compound  case  functional  remark  result
O vacancy near the interface between monoclinic HfO2(001) and amorphous SiO2, HfO2 on top  0.5 Å into the monoclinic HfO2 from interface 2, total charge +2, reaction: H in the O vacancy + H on a nearby anion → the vacancy + H2  r2SCAN + transition-state theory with a kT/h prefactor  one path at one site in one model; an end point may not be fully relaxed; more than one step, with one saddle converged; the path dips below its start; not checked against measurements  order of magnitude, log10(k/s⁻¹), of the forward rate with zero-point vibrational energy correction at 125 °C 8.7; order of magnitude, log10(k/s⁻¹), of the forward rate with zero-point vibrational energy correction at 400 °C 10.7
vacant O site near the interface of SiO2 on both polar faces of Al0.25Ga0.75N  3.0 Å into the amorphous SiO2 from interface 1, the metal face, (0001), of Al0.25Ga0.75N against SiO2, total charge +1, reaction: Si-H-Si → Si-Si + H on a nearby anion  r2SCAN + transition-state theory with a kT/h prefactor  one path at one site in one model; not checked against measurements  order of magnitude, log10(k/s⁻¹), of the forward rate with zero-point vibrational energy correction at 125 °C -10.1; order of magnitude, log10(k/s⁻¹), of the forward rate with zero-point vibrational energy correction at 400 °C -0.4; log10 of the backward rate constant in s⁻¹, including ZPE correction, at 125 °C -3.5; log10 of the backward rate constant in s⁻¹, including ZPE correction, at 400 °C 3.5